Calculated properties

We ran HSE06, of the electrons alone, at long wavelengths on LuAlO3 in No. 194 and found that its birefringence is 0.049 and its refractive index (RI) is 1.852. In experiments on LuAlO3 (Pnma), the refractive index is 1.94 (single crystal, at 365 nm, Ce-activated).
We ran Meep, on r2SCAN with the gap of HSE06 on ZrRhBi in No. 216 (gap: HSE06, wavelength: 365, period: 100, width: 30, height: 150) and found that its polarization extinction ratio (PER) of the wire grid at 365 nm is 44.5 dB and its TM transmittance of the wire-grid polarizer at 365 nm is 62 %.
We ran DD-r2SCANH with spin-orbit coupling on Cs4Te3SeS2 in No. 6 and found that its difference between the lowest direct and fundamental band gaps (E_dir − Eg) in DD-r2SCANH is 0.00 eV.
When AlCr(BO3)2 in No. 148 is calculated with r2SCAN (remark: the magnetic order is undecided), the net magnetic moment μ is 0.30 μ_B/atom.
We ran Boltzmann equation in r2SCAN+U, with B's mass set to 27 on CuBO2 in I-4m2 (temperature: 300, grain: 20, mass of: B, mass: 27.0) and found that its Tr(κph)/3 at T = 300 K from the phonon Boltzmann equation at the r2SCAN+U level, with one atomic species assigned a different mass is 80.46 W m⁻¹ K⁻¹, its κL along the highest-κL direction with one element's mass modified (BTE, r²SCAN+U, 300 K) is 94.09 W m⁻¹ K⁻¹, its r2SCAN+U BTE phonon thermal conductivity κph in the direction of poorest heat conduction at 300 K, with one element's atomic mass changed is 53.20 W m⁻¹ K⁻¹, its ratio of κph in the most conductive direction to that in the least conductive at 300 K with one element assigned a different mass (BTE, r2SCAN with Hubbard U) is 1.77, its average isotopically pure lattice thermal conductivity at 300 K (BTE, r2SCAN+U, atomic mass of one element modified) is 88.08 W m⁻¹ K⁻¹ and its r2SCAN+U BTE mode-averaged phonon linewidth normalized by frequency at 300 K with mass substitution on one element is 0.64 %.
When GaRhO3 in No. 194 is calculated with r2SCAN, the formation energy from the elements is -1.50 eV/atom.
When Tl2SrSb4Si4O20 in Pc is calculated with r2SCAN+rVV10, the calculated density is 5.32 g cm⁻³ and the E_compound − E_competing phases is 36 meV atom⁻¹.
When Pd5BH4 in No. 12 is calculated with isotropic Eliashberg theory in PBEsol, the superconducting critical temperature Tc from the isotropic Eliashberg equations is 0.5 K.
We ran r2SCAN on the (331) surface of Dy2RhCu in Fm-3m and found that its surface formation energy is 1.24 J m-2.
We ran r2SCAN+rVV10 on the (010) surface of Pb3La2Sn3S12 in Pmc21 and found that its surface formation energy is 0.53 J m-2.
We ran r2SCAN on Sc5Zr4TiCo5Ni5As10 in No. 160 and found that its calculated density is 6.81 g cm⁻³, its E_compound − E_competing phases is 40 meV atom⁻¹ and its cohesion energy is 5.07 eV/atom.
When Cs4Hg3Cd3Te6S2 in No. 5 (no spin) is calculated with r2SCAN, the calculated density is 5.64 g cm⁻³ and the cohesion energy is 2.28 eV/atom.